Computed values

CdZn5Se4Te2 in P31m, trigonal, under biaxial strain of -1.6% in the (0001) plane by DFT (r2SCAN) => hole effective mass mh* harmonically averaged over directions 0.296 m0, strain energy 5.176 meV atom⁻¹, avg. in-plane stress (+ = tension) -1.956 GPa
C18H10Cl2N2 in P21/c, monoclinic by SCAN => hole effective mass mh* harmonically averaged over directions 3.556 m0
GaAl2N3 in Amm2, orthorhombic by DFT (r2SCAN) => hole effective mass mh* harmonically averaged over directions 0.513 m0
Cs6AgAuS2 in P-6m2, hexagonal by DFT (r2SCAN) (remark: doubtful) => hole effective mass mh* harmonically averaged over directions 3.505 m0
HgScAlSe2Te2 in C2 by DFT (r2SCAN) => hole effective mass mh* harmonically averaged over directions 1.110 m0
Bi2SO5 in P1, triclinic, pressurized to 7.5 GPa by DFT (r2SCAN) => hole effective mass mh* harmonically averaged over directions 1.597 m0
Na2ScBiSe2S2 in P2/m, monoclinic, under biaxial strain of +1.5% in the (001) plane by vdW-DF-cx => hole effective mass mh* harmonically averaged over directions 0.414 m0, strain energy 3.092 meV atom⁻¹, avg. in-plane stress (+ = tension) 1.489 GPa
AtBr2F in Cmc21, orthorhombic by TASK => hole effective mass mh* harmonically averaged over directions 1.845 m0